crystal & system & theory & remark & result \\
\hline
the reaction CH3F* → CH3* + F* on Ir(111) & - & rev-vdW-DF2 & this method missed its lab check; only an estimate, as no saddle converged & activation barrier from the adsorbed reactant 0.99 eV; energy of the transition state relative to the gas-phase reactant 0.76 eV \\
gaseous Al(SH)⁻ & doublet, anion of: (sulfanyl)aluminium & ωB97X-D3(BJ) & more diffuse functions might bind the anion more & Al-S distance 2.331 Å \\